compound & space group & method & theoretical band gap [eV] \\
\hline
monoclinic C₁₀H₈N₃O₆V & C2 & r2SCAN+D3(BJ)-ATM & 3.23 \\